{"formula": "MgCd2Zn3O6", "sg": "P3m1", "case": "neutral Cd vacancy (site 2 of 2), 36-atom cell, from the pure elements", "xc": "LDA", "E_form [eV]": 4.73}